Computed values

* SrCaNF [Pmmn]: hybrid DFT (HSE06) magnetic moment per atom 0.00 μB/atom
* ZnAl26As26Te [F-43m]: r2SCANh magnetic moment per atom 0.00 μB/atom
* YCuOBr2 [Cmme]: DFT (r2SCAN) magnetic moment per atom 0.00 μB/atom
* Sr16Ca7TiGeW7O48 [P1]: r2SCANh magnetic moment per atom 0.00 μB/atom
* Cu2Al2Si3P4Se4 [P-4]: HSEsol magnetic moment per atom 0.00 μB/atom
* AgCd2InS4 [Pmn21]: r2SCAN+rVV10 magnetic moment per atom 0.00 μB/atom
* CaSc7In8Te16 [C2/m]: DFT (r2SCAN) magnetic moment per atom 0.00 μB/atom
* K2Pb2O3 [I213]: DFT (r2SCAN) magnetic moment per atom 0.00 μB/atom